Simulation summary

orthorhombic Ni2Pd4Ge3 (Amm2, orthorhombic), +2% biaxial strain in the (001) plane | r²SCAN | calculated band gap 0.00 eV